Simulation summary

Task: estimate the r²SCAN with HSE06 band edges result for O vacancy in Ca2(Se2O5)(SeO3) in P-1 (site 2i at 0.25 0.07 0.96) (remark: further charges may be stable).
Answer: unpaired electrons (charge +2) 0.00, unpaired electrons (charge +1) 1 and unpaired electrons (charge 0) 0.00

Task: estimate the r²SCAN+rVV10 with HSE06 band edges result for F on Se's site in CuInGeSe4 in I-4 (in the growth that favours it most).
Answer: formation energy with Fermi level in mid gap 1.56 eV

Q: What does r2SCAN meta-GGA give for a dilute Si solute in NiB in Cmcm (remark: it replaces B)?
A: The heat of solution at saturation is 2.20 eV and the change of volume is 8.2 Å³ per solute atom.

Task: estimate the r2SCAN meta-GGA result for the Al$_2$O$_9$Se$_3$ (11$\bar{2}$2) surface in P6$_3$/m, #176 (O (out of SeO) termination above 2 O (out of 3 O), SeO, 2 Al (out of Al$_2$SeO), SeO (out of Al$_2$SeO), O (out of 3 O), Se (out of SeO) and 3 O).
Answer: theoretical gap at face 4.91 eV